Compound & Symmetry & System & Method & Remark & Result \\
\hline
bare (010) β-Ga$_2$O$_3$ & - & Cl atom (in Cl4Ta; bonded to Ta) of reacted TaCl5 (split into Cl4Ta (on Ga and O) and Cl (on Ga)), θ = 0.73 nm⁻² & r2SCAN ΔSCF on r2SCAN+rVV10 geometries & not checked against measurements; the surface is metastable, as it has a lower form; other products may be lower & core-level Cl 2p3/2 binding-energy shift (relative to Cl bonded to Ta in gaseous TaCl5, a mean over 5 such atoms) -1.54 eV; initial-state part of the Cl 2p3/2 shift (relative to Cl bonded to Ta in gaseous TaCl5, a mean over 5 such atoms) -0.57 eV; final-state (screening) part of the Cl 2p3/2 shift (relative to Cl bonded to Ta in gaseous TaCl5, a mean over 5 such atoms) -0.97 eV \\
Al(C$_2$H$_5$)$_2$(CH$_3$O)* splitting into Al(C$_2$H$_5$)(CH$_3$O)* and C$_2$H$_5$* on the (110) facet of D0₂₃-ZrAl$_3$, Al-terminated & - & - & harmonic transition-state theory on r2SCAN+rVV10//rev-vdW-DF2 & the same calculation in rev-vdW-DF2 missed its lab check on barriers & log10 of the forward rate constant in s⁻¹ (200 °C) 11.9; log10 of the forward rate constant in s⁻¹ (300 °C) 12.0; log10 of the forward rate constant in s⁻¹ (400 °C) 12.0; log10 of the backward rate constant in s⁻¹ (300 °C, per site at unit coverages) 10.1; log10 of the reaction probability per collision from the gas (300 °C) 0.0 \\
zinc-blende AlP & F-43m & Sn on P's site, charge +1, 2 unpaired electrons, no free-carrier scattering, 1e20 defects/cm³ & r2SCAN + T-matrix and Boltzmann transport & this method missed its lab check on dopants that give free carriers; the defect's scattering is probably a little low; leaves out scattering by the defect's spin or reorientation; rough, as its electronic state depends on the k-points & mean phonon-defect scattering rate from the force-constant change alone (1 THz) 3.5 ns⁻¹; mean phonon-defect scattering rate from the force-constant change alone (1.5 THz) 52 ns⁻¹; mean phonon-defect scattering rate from the force-constant change alone (2 THz) 500 ns⁻¹; mean phonon-defect scattering rate from the force-constant change alone (3 THz) 130 ns⁻¹; mean phonon-defect scattering rate from the force-constant change alone (4 THz) 160 ns⁻¹; mean phonon-defect scattering rate from the force-constant change alone (6 THz) 130 ns⁻¹ \\
Ge dangling bond back-bonded to two Ge and one O near the HfO$_2$/Ge(001) interface & - & 0.4 Å into the Ge from interface 2, the lower (001) face of Ge against HfO2, total charge -1, reaction: Ge-H + H in a bond of the channel → bare Ge + H2 & HISS & one path at one site in one model; the bonds that change differ from those named; may include a change elsewhere in the stack; the products have a lower arrangement; not checked against measurements & energy of the final state relative to the neutral dangling bond alone, H2 in the gas and an electron at the conduction edge of Ge -0.31 eV \\
gaseous CoCp(C2Me2)(CO) & - & name: (2-butyne)(carbonyl)(cyclopentadienyl)cobalt & B2GP-PLYP-D3(BJ)//ωB97X-D3(BJ) & not checked against measurements; spin-contaminated & anion vertical detachment energy (the anion is rearranged) 1.85 eV \\
reactant complex of the gas-phase protolysis MoCp2Cl2 + HI → MoCpCl2I + CpH & - & spin-zero state & ωB97M-V//ωB97X-D3(BJ) & not checked against measurements & enthalpy at 298 K relative to the separated reactants -32.9 kJ/mol \\
N vacancy with added S near the interface of Si$_3$N$_4$ on the polar faces of GaN & - & 1.4 Å from the Si$_3$N$_4$/Ga-face GaN(0001) interface (interface 1), on the GaN side & HSE06 hybrid DFT & one site in one model; a lower state of another sort isn't counted; not checked against measurements & binding energy (positive if bound) relative to a free S atom (charge -1 before and after) 3.00 eV; binding energy (positive if bound) relative to a free S atom (Fermi level at the CBM of GaN) 4.39 eV \\
vacancy-compensated Eu-doped Pca2₁ HfO$_2$, Eu on 6.25% of cation sites and vacancies on 1.56% of O sites & - & stress-free, single Hf$_{30}$Eu$_2$O$_{63}$ special quasirandom structure, collective polarization reversal through the nonpolar tetragonal intermediate & HSE06 on r2SCAN+rVV10 geometries & not checked against measurements; the tetragonal structure is distorted & switching barrier 65.0 meV per formula unit \\